Computed values

trigonal LiAcSbH [P3m1], neutral Ac-site vacancy (V_Ac), 32-atom simulation cell by DD-r2SCANH (remark: doubtful) => total magnetic moment per cell 0.000 μB, largest on-site spin moment 0.000 μB